Simulation summary

MgCp2 adsorbed on bare anatase TiO2(101), coverage 0.86 × 10¹⁴ cm⁻², molecular state | rev-vdW-DF2//r2SCAN+rVV10 (remark: not checked against measurements; partly dissociated, with a bond stretched by over 18%) | adsorption energy (negative if bound) -1.05 eV
AlEt3 adsorbed on α-cristobalite SiO2(101) with 2.4 OSiMe3 and 2.4 OH per nm², coverage 0.61 × 10¹⁴ cm⁻², molecular state | r2SCAN+rVV10 (remark: not checked against measurements; distant slab atoms move, so it may depend on the cell's size; one of several forms of this termination; counts from the monomer, though the vapour can be largely dimers) | adsorption energy (negative if bound) -1.06 eV
SiH3(NMe2) adsorbed on aminated monoclinic HfO2(001), with 3.8 bridging NH2 and 3.8 bridging OH per nm², coverage 0.95 × 10¹⁴ cm⁻², molecular state | ωB97M-V//r2SCAN+rVV10 (remark: not checked against measurements; the surface is metastable, as it has a lower form) | adsorption energy (negative if bound) -0.63 eV
atomic O adsorbed on amorphous Si3N4 with 4.3 NH2 and 4.3 NH per nm², 0.86 adsorbates per nm² | ωB97M-V//r2SCAN+rVV10 (remark: not checked against measurements; one small patch, and a learned potential made the glass; the surface is metastable, as it has a lower form; a bond of the surface opens) | adsorption energy (negative if bound) -3.42 eV | adsorption energy (against half a free O2 molecule) -0.75 eV
SiHCl₃ adsorbate on non-crystalline InGaZnO₄ with an areal density of 6.9 OH groups per nm², coverage 0.86 × 10¹⁴ cm⁻², molecular state | ωB97M-V//r2SCAN+rVV10 (remark: not checked against measurements; one small patch, and a learned potential made the glass; the surface is metastable, as it has a lower form; at best metastable, as a reacted form is lower in r2SCAN+rVV10; a bond of the surface opens) | adsorption energy (negative if bound) -1.28 eV
tricarbonyl(1,3-cyclohexadiene)ruthenium adsorbed on bare Co(0001), coverage 1.19 per nm², intact | rev-vdW-DF2 (remark: the same calculation in r2SCAN+rVV10 missed its lab check) | adsorption energy (negative if bound) -2.71 eV
phenol adsorbed on Si(100)-(2×1), with one Cl on each dimer atom, coverage 0.85 × 10¹⁴ cm⁻², molecular state | r2SCAN+rVV10 (remark: not checked against measurements) | adsorption energy (negative if bound) -0.35 eV
AlN(0001) with NH₂ on three of every four top Al atoms and NH₃ on the fourth, with adsorbed GeH₄, coverage 1.00 × 10¹⁴ cm⁻², molecular state | RPBE-D3//r2SCAN+rVV10 (remark: not checked against measurements; the slab has an unscreened polarization field) | adsorption energy (negative if bound) -0.23 eV
hydroxylated monoclinic ZrO₂(1̄11) (4.5 bridging OH per nm²) with adsorbed SiBr₄, coverage 0.75 × 10¹⁴ cm⁻², molecular state | ωB97M-V//r2SCAN+rVV10 (remark: not checked against measurements; partly dissociated, with a bond stretched by over 18%; a bond of the surface opens) | adsorption energy (negative if bound) -2.42 eV
Ru(acac)3 adsorbed on Si-precovered Ru(0001) (15.7 Si/nm²), 1.59 nm² cell, acac: acetylacetonate | r2SCAN+rVV10//rev-vdW-DF2 (remark: the same calculation in rev-vdW-DF2 missed its lab check on clean surfaces; the search may have missed a lower arrangement of the layer) | adsorption energy (negative if bound) -1.08 eV
surface-bound CH₄ on aluminum-terminated Al₃Ta(110) | rev-vdW-DF2 (remark: this method missed its lab check) | adsorption energy (negative if bound) -0.13 eV
SiH3N(C(CH3)(NCH3))(CH3) adsorbed on Sc/Si-terminated ScSi(010) (axes c < a < b) | rev-vdW-DF2 (remark: this method missed its lab check) | adsorption energy (negative if bound) -2.36 eV | formation energy (against CH4(g), NH3(g), SiH4(g) and H2(g)) 1.91 eV
NO adsorbed on Cu(111) | optB88-vdW//rev-vdW-DF2 (remark: the same calculation in rev-vdW-DF2 missed its lab check) | adsorption energy (negative if bound) -1.20 eV | formation energy (against NH3(g), H2O(g) and H2(g)) 2.90 eV
AlMe3 adsorbed on hydroxylated α-Al2O3(0001), with 5.1 terminal OH and 5.1 bridging OH per nm², coverage 0.73 × 10¹⁴ cm⁻², molecular state | r2SCAN+rVV10 (remark: not checked against measurements; counts from the monomer, though the vapour can be largely dimers) | adsorption energy (negative if bound) -1.47 eV
Ru(EtCp)2 adsorbed on fluorinated β-Ga2O3(010), with 2.9 terminal F and 8.7 bridging F per nm², coverage 0.73 per nm², intact | HSE06-D3//r2SCAN+rVV10 (remark: not checked against measurements; the surface is metastable, as it has a lower form; a bond of the surface opens) | adsorption energy (negative if bound) -1.80 eV
OH on the TiN(111) surface passivated by 1 ML of oxygen in the next nitrogen lattice sites, a third of it O-H groups and the rest bare O, coverage 1.08 × 10¹⁴ cm⁻², molecular state | RPBE (remark: not checked against measurements; an idealized termination; at best metastable, as a reacted form is lower in r2SCAN+rVV10; a bond of the surface opens) | adsorption energy (negative if bound) -3.05 eV
Mo(N(CH3)2)4 adsorbed on Mo(110) precovered with 4.6 O per nm², 1.75 nm² cell | rev-vdW-DF2 (remark: this method missed its lab check on clean surfaces) | adsorption energy (negative if bound) -3.59 eV
atomic Cl adsorbed on fluorinated MgO(111), with 13.1 bridging F per nm², 1.09 adsorbates per nm² | r2SCAN+rVV10 (remark: not checked against measurements) | adsorption energy (negative if bound) -0.16 eV | adsorption energy (against half a free Cl2 molecule) 1.15 eV
SiHMe3 adsorbed on Ge(100)-(2×1), with one Cl on each dimer atom, coverage 0.78 × 10¹⁴ cm⁻², molecular state | HSE06-D3//r2SCAN+rVV10 (remark: not checked against measurements) | adsorption energy (negative if bound) -0.31 eV
atomic F adsorbed on bare NiSi(010), in the setting Pnma, whose b is the shortest axis, 0.89 adsorbates per nm² | RPA@PBEsol//r2SCAN+rVV10 (remark: not checked against measurements; the thin slab distorts; the surface is metastable, as it has a lower form) | adsorption energy (negative if bound) -4.97 eV
AlH3(N(CH3)3) adsorbed on Al/Ni-terminated NiAl(110) precovered with 1.2 iPr-amd per nm², 1.64 nm² cell, iPr-amd: N,N'-diisopropylacetamidinate | r2SCAN+rVV10//rev-vdW-DF2 (remark: the same calculation in rev-vdW-DF2 missed its lab check on clean surfaces) | adsorption energy (negative if bound) -1.93 eV
TiCl₄/GaAs(110)-(OH,H) with one OH on every top Ga and one H on every top As, coverage 0.74 × 10¹⁴ cm⁻², molecular state | rev-vdW-DF2//r2SCAN+rVV10 (remark: not checked against measurements; the surface is metastable, as it has a lower form; at best metastable, as a reacted form is lower in r2SCAN+rVV10) | adsorption energy (negative if bound) -1.00 eV
I* on Al-terminated Al₃Ti(110) (* = surface-bound atom) | rev-vdW-DF2 (remark: this method missed its lab check) | adsorption energy (negative if bound) -2.71 eV | formation energy (against HI(g) and H2(g)) -1.59 eV
O₃/diamond(100)-(2×1) with one H on every dimer atom, coverage 0.99 × 10¹⁴ cm⁻², molecular state | r2SCAN+rVV10 (remark: not checked against measurements; the gap nearly closes, so it's sensitive to the cell and method) | adsorption energy (negative if bound) -0.43 eV
RhCl(PF3)2 adsorbed on Si-terminated MnP-type RhSi(011) (axes b < a < c) | RPBE//rev-vdW-DF2 (remark: the same calculation in rev-vdW-DF2 missed its lab check) | adsorption energy (negative if bound) -2.48 eV | formation energy (against Rh(s), HCl(g), HF(g), PH3(g) and H2(g)) -4.60 eV
single Cl atom bound to the Si-terminated tetragonal MoSi₂(112) slab already carrying 7.3 N adatoms per nm², periodic surface cell of 1.24 square nanometres | r2SCAN+rVV10//rev-vdW-DF2 (remark: the same calculation in rev-vdW-DF2 missed its lab check on clean surfaces; the surface itself rearranges; the layer has a lower arrangement that the search missed; may include a further rebuilding of the surface) | adsorption energy (negative if bound) -3.88 eV | change in adsorption energy from the clean surface (positive if weaker) 0.00 eV
atomic F adsorbed on Al-terminated RuAl(100) precovered with 16.7 F per nm², periodic surface cell of 1.07 square nanometres | optB88-vdW//rev-vdW-DF2 (remark: the same calculation in rev-vdW-DF2 missed its lab check on clean surfaces; the surface itself rearranges; the search may have missed a lower arrangement of the layer) | adsorption energy (negative if bound) -4.60 eV | change in adsorption energy from the clean surface (positive if weaker) 1.37 eV
AlBrI2 adsorbed on Al-terminated γ-TiAl(110) | rev-vdW-DF2 (remark: this method missed its lab check; some starts fell apart, so it may be short-lived) | adsorption energy (negative if bound) -2.26 eV | formation energy (against Al(s), HBr(g), HI(g) and H2(g)) -5.06 eV
BCl₃ adsorbed on the bare (111) facet of Al, coverage 0.91 × 10¹⁴ cm⁻², molecular state | rev-vdW-DF2 (remark: the same calculation in r2SCAN+rVV10 missed its lab check) | adsorption energy (negative if bound) -0.67 eV
N2H4 adsorbed on Rh(111) precovered with 1.9 acac per nm², 1.57 nm² cell, acac: acetylacetonate | rev-vdW-DF2 (remark: this method missed its lab check on clean surfaces) | adsorption energy (negative if bound) -2.08 eV
OH adsorbed on hydroxylated bixbyite In2O3(111), with 3.4 bridging OH per nm², coverage 0.56 per nm², intact | HSE06-D3//r2SCAN+rVV10 (remark: not checked against measurements; a bond of the surface opens) | adsorption energy (negative if bound) -0.99 eV
TiCl₄ adsorbed on single-layer WSe₂ without a substrate, coverage 0.66 × 10¹⁴ cm⁻², molecular state | RPA+rSE@PBEsol//r2SCAN+rVV10 (remark: not checked against measurements) | adsorption energy (negative if bound) -0.47 eV